Calculated properties

At the DD-r2SCANH with spin-orbit coupling level, zinc-blende ZnTe shows a smallest vertical gap relative to the band gap Eg, both from DD-r2SCANH of 0.00 eV.

According to DD-r2SCANH with spin-orbit coupling, CdAlSbTe in P3m1 has a smallest vertical gap relative to the band gap Eg, both from DD-r2SCANH of 0.00 eV.

According to DD-r2SCANH with spin-orbit coupling, Cs₂GeI₂Cl₂ in Fmm2 has a smallest vertical gap relative to the band gap Eg, both from DD-r2SCANH of 0.00 eV.

At the DD-r2SCANH with spin-orbit coupling level, CsHI2Cl2 in C2/m shows a smallest vertical gap relative to the band gap Eg, both from DD-r2SCANH of 0.22 eV.

According to DD-r2SCANH with spin-orbit coupling, NaGeSbO₅ in C2/c has a smallest vertical gap relative to the band gap Eg, both from DD-r2SCANH of 0.00 eV.

According to DD-r2SCANH with spin-orbit coupling, Ge₂ON₂ in Cmc2₁ has a smallest vertical gap relative to the band gap Eg, both from DD-r2SCANH of 0.17 eV.

At the DD-r2SCANH with spin-orbit coupling level, Ag₂ZnCl₄ in I4̄2m shows a smallest vertical gap relative to the band gap Eg, both from DD-r2SCANH of 0.00 eV.

According to DD-r2SCANH, beta-oxovanadium(V) phosphate has a smallest vertical gap relative to the band gap Eg, both from DD-r2SCANH of 0.07 eV.

At the DD-r2SCANH with spin-orbit coupling level, CaMgGe in Pnma shows a smallest vertical gap relative to the band gap Eg, both from DD-r2SCANH of 0.09 eV.

According to DD-r2SCANH with spin-orbit coupling, AcBO3 in P21/m has a smallest vertical gap relative to the band gap Eg, both from DD-r2SCANH of 0.30 eV.

According to DD-r2SCANH, beta-scandium oxide hydroxide has a smallest vertical gap relative to the band gap Eg, both from DD-r2SCANH of 0.09 eV.

According to DD-r2SCANH with spin-orbit coupling, LiAlSnS₄ in I4̄ has a smallest vertical gap relative to the band gap Eg, both from DD-r2SCANH of 0.05 eV.

According to DD-r2SCANH with spin-orbit coupling, Rb2(NO2)Cl in Amm2 has a smallest vertical gap relative to the band gap Eg, both from DD-r2SCANH of 0.09 eV.

At the DD-r2SCANH with spin-orbit coupling level, TlPaO₄ in R3̄m shows a smallest vertical gap relative to the band gap Eg, both from DD-r2SCANH of 0.55 eV.

According to DD-r2SCANH with spin-orbit coupling, KI₃O₈ in P4̄2₁m has a smallest vertical gap relative to the band gap Eg, both from DD-r2SCANH of 0.20 eV.

According to DD-r2SCANH with spin-orbit coupling, CaSnSiO5 in C2/c has a smallest vertical gap relative to the band gap Eg, both from DD-r2SCANH of 0.12 eV.

At the DD-r2SCANH with spin-orbit coupling level, RbTlBaCr2O8 in R3m shows a smallest vertical gap relative to the band gap Eg, both from DD-r2SCANH of 0.06 eV.

According to DD-r2SCANH with spin-orbit coupling, rubidium bromate (RbBrO₃) in R3m has a smallest vertical gap relative to the band gap Eg, both from DD-r2SCANH of 0.00 eV.

At the DD-r2SCANH with spin-orbit coupling level, rock-salt yttrium(III) nitride shows a smallest vertical gap relative to the band gap Eg, both from DD-r2SCANH of 0.39 eV.

According to DD-r2SCANH with spin-orbit coupling, LiGaSnSe₄ in I4̄ has a smallest vertical gap relative to the band gap Eg, both from DD-r2SCANH of 0.00 eV.

According to DD-r2SCANH with spin-orbit coupling, MgCd₂TeO₆ in R3 has a smallest vertical gap relative to the band gap Eg, both from DD-r2SCANH of 0.08 eV.

According to DD-r2SCANH with spin-orbit coupling, ZrSnO4 in Pnc2 has a smallest vertical gap relative to the band gap Eg, both from DD-r2SCANH of 0.02 eV.

At the DD-r2SCANH with spin-orbit coupling level, LiAsH₂ in C2 shows a smallest vertical gap relative to the band gap Eg, both from DD-r2SCANH of 0.60 eV.

According to DD-r2SCANH with spin-orbit coupling, KCuS in P6₃/mmc has a smallest vertical gap relative to the band gap Eg, both from DD-r2SCANH of 0.00 eV.